First-principles data

When polar orthorhombic ZrO2 (space group 29) with cation-site Nd at 6.25% and compensating O vacancies on 1.56% of the O sublattice ((111) film at -2% biaxial strain, one quasi-random Zr30Nd2O63 cell, single domain, axis 1 the long one and 3 along the polarization as counted from fluorite) is calculated with r2SCAN+rVV10, the clamped-ion elastic stiffness constant c33 is 439 GPa.